Computed values

When rhombohedral CS14 (R-3m) (at 6 GPa) is calculated with r2SCAN+D4, the calculated direct gap E_g,dir is 2.446 eV.

We ran r2SCAN+D3(BJ)-ATM on BaZnO2 (Cmcm) (remark: without LO-TO splitting) and found that its highest Γ-point phonon frequency is 652 cm-1.

When hexagonal ZrNiAgAl (P-6m2) is calculated with r²SCAN, the mean atomic volume is 16.5 A^3/atom.

We ran r²SCAN on tetragonal CaAgPO4 (I-4) and found that its C13 is 55.54 GPa, its C33 is 56.61 GPa, its C44 is 4.89 GPa, its Hill-averaged Poisson ratio is 0.446, its longitudinal sound speed in the polycrystalline material is 4.443 km s⁻¹ and its shear sound speed (polycrystalline) is 1.382 km s⁻¹.

We ran r²SCAN on monoclinic ordered Mg0.25Zn0.25Cd0.5Se (Cm) and found that its ΔH_f is -0.95 eV per atom.

When tetragonal CeCoGe3 (I4mm) (-0.5% uniaxial strain along [100]) is calculated with r2SCAN-L, the D(E) averaged from about 0.2 eV below to about 0.2 eV above E_F is 1.279 states/eV per atom.

We ran optB88-vdW on TiCo4Cu3 (I4/mmm) and found that its D(E) averaged from about 0.2 eV below to about 0.2 eV above E_F is 1.159 states/eV per atom, its spin polarization near the Fermi level is -57.83 % and its largest local spin magnetic moment μ_spin is 1.177 μB.

When triclinic CsHgBiBr3Cl3 (P1) is calculated with r2SCAN+D4 (remark: doubtful: it includes the strain energy of another functional's geometry), the ΔH_f is -1.26 eV per atom.

We ran PBE0 on monoclinic AgCuGa2Te2S2 (C2) and found that its calculated VBM–CBM gap is 1.70 eV.

We ran r²SCAN on tetragonal ordered Sc0.75Ga0.25N (I4/mmm) (at 10 GPa) and found that its mean atomic volume is 10.6 A^3/atom.

When Zn2SiGeN4 (Pc) is calculated with LDA (remark: doubtful: it includes the strain energy of another functional's geometry), the mixing enthalpy with respect to Pna21 ZnSiN2 and Pna21 ZnGeN2 is 1.516 meV atom⁻¹.

When Ca2Co2BSi (C2/m) is calculated with r²SCAN, the D(E) averaged from about 0.4 eV below to about 0.4 eV above E_F is 0.527 states/eV per atom and the highest Γ-point phonon frequency of the simulation cell is 830.6 cm-1.

When tetragonal Al4NP2Sb (P-4m2) is calculated with GGA-PBEsol, the lowest ω_opt(Γ) (< 0 if imaginary) is 58.05 cm-1.

When monoclinic InGa2AsSb2 (Cm) is calculated with r²SCAN, the cell length a is 14.34 Å, the cell length b is 4.317 Å, the cell parameter along the c axis is 6.125 Å, the volumetric mass density is 5.534 g cm⁻³, the average nearest-neighbor distance ⟨d_NN⟩ is 2.568 Å and the conventional-cell β is 115.0 °.

We ran SOGGA on monoclinic PbGe5 (Cm) and found that its mean atomic volume is 25.3 A^3/atom.

When trigonal Ba2H3Br (P-3m1) is calculated with AFQMC, the cohesive energy E_c is 3.182 eV per atom.

When tetragonal HfWSn (I4/mmm) is calculated with BLYP, the mean atomic volume is 22.0 A^3/atom.

We ran PET-OMAD-S (machine-learned potential) on Ca2PbSe3 (P-3m1) (remark: without LO-TO splitting) and found that its highest Γ-point phonon frequency is 243 cm-1.

We ran r²SCAN on monoclinic AgCuIn2S2Te2 (C2) and found that its CBM effective mass is 0.06 m_0.

When rhombohedral Hf3Al2B4 (R32) (+1.6% uniaxial strain along [1-100]) is calculated with BEEF-vdW, the mean atomic volume is 12.6 A^3/atom.

When tetragonal Nb2Mn (I4/mmm) is calculated with GGA-PBEsol (remark: without LO-TO splitting), the highest Γ-point phonon frequency is 261 cm-1.

When orthorhombic ordered Mg0.2Zn0.8S0.6Te0.4 (Imm2) (+2% uniaxial strain along [100]) is calculated with r²SCAN, the static k value is 9.4.

When trigonal Fe3Al2Ge (P-3m1) is calculated with PET-OMat-S (machine-learned potential) (remark: without LO-TO splitting), the highest Γ-point phonon frequency is 366 cm-1.

When Ta3W2Ti (Cmm2) is calculated with optB88-vdW, the mean atomic volume is 17.2 A^3/atom.

When tetragonal magnesium germanium phosphide (P-4m2) is calculated with TASK, the calculated direct gap E_g,dir is 1.124 eV. In the lab, MgGeP2 (sphalerite, F-43m) shows a band gap of 2.0 eV.

We ran HSE on rhombohedral CdZn2In2O6 (R3m) and found that its mean atomic volume is 13.5 A^3/atom.

We ran r²SCAN on cubic Mg3Ca (Fm-3m) and found that its volumetric mass density is 1.805 g cm⁻³, its average nearest-neighbor distance ⟨d_NN⟩ is 3.232 Å, its cell length a is 7.463 Å and its ⟨d_NN⟩ (Ca site, 8-fold coordination) is 3.232 Å.

We ran SevenNet-0 (machine-learned potential) on orthorhombic AuGa (Pnma) (remark: doubtful: it relaxed to a cell whose proportions differ from the given one's by over 8%) and found that its lowest ω_opt(Γ) (< 0 if imaginary) is 22.04 cm-1.

We ran LDA on Cs2La2ZnCdS6 (Amm2) (remark: doubtful) and found that its m_h* (harmonic average over directions) is 0.829 m_0.

We ran HSE on orthorhombic La2AlPb (Amm2) and found that its D(E) averaged from about 0.2 eV below to about 0.2 eV above E_F is 0.792 states/eV per atom, its mean Fermi velocity ⟨v_F⟩ is 2.792 10⁵ m/s, its Voigt–Reuss–Hill shear modulus is 31.18 GPa, its E_VRH is 78.46 GPa, its Hill-averaged Poisson ratio is 0.258 and its longitudinal sound speed in the polycrystalline material is 3.771 km s⁻¹.

We ran HSE on cubic Gd3GaO (Pm-3m) (-3.6% uniaxial strain along [001]) (remark: not the ground state) and found that its D(E) averaged from about 0.2 eV below to about 0.2 eV above E_F is 0.402 states/eV per atom, its spin polarization near the Fermi level is 35.40 %, its largest local spin magnetic moment μ_spin is 7.185 μB, its energy relative to the unstrained structure is 9.099 meV atom⁻¹ and its uniaxial stress (tension positive) is -3.523 GPa.

We ran GGA-PBEsol on trigonal B3PAsSb (P3m1) (+0.8% uniaxial strain along [0001]) and found that its mean atomic volume is 14.4 A^3/atom.